DFT results

At the DFT-r2SCAN level, orthorhombic Sc3GaN (Cmcm, No. 63) shows a bulk modulus of 108 GPa.

At the DFT-r2SCAN level, trigonal Ti4CNS2 (P-3m1, No. 164) shows a bulk modulus of 190 GPa.

At the DFT-r2SCAN level, YZrFe2Ge2C (Cm) shows a bulk modulus of 130 GPa.

According to DFT-r2SCAN, monoclinic Ta6Nb5 (C2/m, No. 12) has a bulk modulus of 190 GPa.

According to DFT-r2SCAN, CaIrPtGa2 (P4/nmm) has a bulk modulus of 122 GPa.

According to r2SCAN+rVV10, C14H20N2O (P-1) has a bulk modulus of 13 GPa.

According to DFT-r2SCAN, orthorhombic Mg13In3 (Amm2, No. 38) has a bulk modulus of 42 GPa.

At the DFT-r2SCAN level, hexagonal ErNi2Al3 (P6/mmm, No. 191) shows a bulk modulus of 126 GPa.

At the DFT-r2SCAN level, hexagonal YIr2Al3 (P6/mmm, No. 191) shows a bulk modulus of 155 GPa.

According to DFT-r2SCAN, tetragonal RbLa9Ir4O24 (I4/m, No. 87) has a bulk modulus of 129 GPa.

According to DFT-r2SCAN, turquoise (CuAl6(PO4)4(OH)8·4H2O) has a bulk modulus of 86 GPa.

At the DFT-r2SCAN level, monoclinic Mg8PtGe2 (C2/m, No. 12) shows a bulk modulus of 55 GPa.